Simulation summary

## SmPtGe (Pnma)
r²SCAN results
bulk modulus: 123 GPa